At the DFT (r2SCAN) level, the (110) YCs3F6 surface (I4/mmm) (terminated by half a plane of Cs over 2 F) shows a Δz of surface Cs (positive away from the slab center) of -0.55 angstrom. According to DFT (r2SCAN), the (010) AgPSe surface (Pnma) (terminated by AgPSe over AgPSe) has a Δz of surface Ag (positive away from the slab center) of -0.61 angstrom, a Δz of surface P (positive away from the slab center) of -0.22 angstrom and a Δz of surface Se (positive away from the slab center) of 0.14 angstrom. At the DFT (r2SCAN) level, the (001) Al2AsP surface (I-42d) (terminated by half a plane of Al over AsP) shows a Δz of surface Al (positive away from the slab center) of -1.32 angstrom. At the DFT (r2SCAN) level, the (100) surface of BaTi2As2O (P4/mmm) (ending in half a plane of TiAs2 over BaTiO) shows a Δz of surface As (positive away from the slab center) of -0.11 angstrom and a Δz of surface Ti (positive away from the slab center) of -0.18 angstrom. According to DFT (r2SCAN), the (010) FeAsS surface (P2_1/c) (terminated by AsS over Fe) has a Δz of surface S (positive away from the slab center) of 0.03 angstrom and a Δz of surface As (positive away from the slab center) of 0.03 angstrom. At the DFT (r2SCAN) level, the (110) B20 GaPt surface (terminated by Ga over GaPt) shows a Δz of surface Ga (positive away from the slab center) of -0.11 angstrom. According to DFT (r2SCAN), the (10-10) TlMgCe surface (P-62m) (terminated by Ce over Tl) has a Δz of surface Ce (positive away from the slab center) of -0.16 angstrom. At the DFT (r2SCAN) level, the (010) Ga2NiSc surface (Cmcm) (terminated by Sc over 2 Ga) shows a Δz of surface Sc (positive away from the slab center) of -0.20 angstrom. At the DFT (r2SCAN) level, the (100) surface of TbAl4 (Imma) (ending in TbAl4 over TbAl4) shows a Δz of surface Tb (positive away from the slab center) of -0.04 angstrom. At the r²SCAN+rVV10 level, the (110) GaHg2CuTe4 surface (I-42m) (terminated by half a plane of Hg2Te2 over CuGaTe2) shows a Δz of surface Hg (positive away from the slab center) of -0.78 angstrom and a Δz of surface Te (positive away from the slab center) of 0.12 angstrom. At the DFT (r2SCAN) level, the (11-1) monoclinic ScOF surface (terminated by F over O) shows a Δz of surface F (positive away from the slab center) of -0.10 angstrom. At the DFT (r2SCAN) level, the (011) γ-TeO2 surface (terminated by Te over 2 O) shows a Δz of surface Te (positive away from the slab center) of -0.17 angstrom.